When S diffusion in bulk Ru is calculated with RPBE (remark: the same calculation in r2SCAN missed its lab check), the energy of the substitutional S above the most stable state of S there is 0.00 eV, the energy of the pair of substitutional S and a vacancy on Ru sites above the most stable state of S there is 1.69 eV and the energy of the S interstitial or interstitialcy above the most stable state of S there is 1.90 eV.